Calculated properties

According to r2SCAN+SOC, a substitutional Sn impurity at the Sb site (Sn_Sb) in Ga1 In4 P3 Sb2 (space group No. 22) (substitution level 1/6) (remark: doubtful: it includes the strain energy of another functional's geometry) has a substitution energy of 0.89 eV.
According to PBEsol, Cu1 Nb3 Ru4 (space group No. 139) has a volume of 14.8 Å3/atom.
According to r²SCAN, Pt2Ni12Si7 (space group P-6) has a density of states N(E) averaged over approximately EF ± 0.4 eV of 0.411 states/eV per atom.
At the r²SCAN level, the neutral Ir vacancy (V_Ir) in Ir3 Y2 Zn1 (space group No. 166) (calculated in a cell of 24 atoms) shows an average displacement of first-nearest-neighbor atoms away from the defect site of 0.003 Å and a largest displacement magnitude among host-lattice atoms of 0.066 Å.
According to r2SCAN+D3(BJ)-ATM, O6 Rh2 Sr1 (space group No. 162) (remark: doubtful: it includes the strain energy of another functional's geometry) has a formation energy from the elements of -1.33 eV atom⁻¹.
According to PBEsol, Ba1 Ca2 Sn1 (space group No. 63) has a density of states N(E) averaged over approximately EF ± 0.2 eV of 0.597 states/eV per atom, a shear modulus (VRH average) of 12.68 GPa, a VRH Young's modulus of 32.19 GPa, a Poisson's ratio (Voigt–Reuss–Hill average) of 0.269, a speed of sound (longitudinal, polycrystalline) of 3.315 km s⁻¹ and a S-wave velocity of the polycrystalline material of 1.862 km s⁻¹.
According to r²SCAN, Mg2La3In (space group P4/mmm) has a cell length a of 3.968 Å, a unit cell dimension c of 11.98 Å, a density ρ of 5.108 g/cm^3, a mean nearest-neighbour (NN) spacing of 3.423 Å and a separation of the closest pair of atoms of 3.421 Å.
At the HISS level, Cr6 Ge6 Sc1(101̄1) (space group No. 191) (11.5 Å thick film) (remark: doubtful: the cells may be in different spin or electronic states, so their differences needn't come from the stated change) shows a work function Φ of 4.50 eV.
According to HSE03, a substitutional B impurity at the S site (B_S) (6-fold site) in V₃S₄ (trivanadium tetrasulfide) (space group No. 176) (substitution level 1/16) has a density of states N(E) averaged over approximately EF ± 0.4 eV of 0.325 states/eV per atom.
According to r²SCAN, a substitutional Bi impurity at the Sb site (Bi_Sb) in Cs1 Sb1 Sn1 (space group No. 156) (substitution level 1/9) has a cell length a of 4.556 Å, a unit cell dimension c of 7.035 Å, an average distance from the impurity site to the 3 nearest atoms of 3.018 Å and an atomic volume change ΔΩ/Ω0 of 0.506 %.
According to r²SCAN, the (110) surface of TaNb4Ru5 (space group P4/m) (10.1 Å film) has a mean nearest-neighbour (NN) spacing of 2.592 Å, a vertical distance between the film's topmost and bottommost nuclei of 8.662 Å and a separation of the closest pair of atoms of 2.534 Å.
At the HSE06 level, the neutral Mg vacancy (V_Mg) (site 2 of 2) in Cd1 Mg2 O6 Te1 (space group No. 146) (40-atom supercell, referenced to the pure elements) (remark: doubtful: it includes the strain energy of another functional's geometry) shows a defect formation energy of 10.65 eV.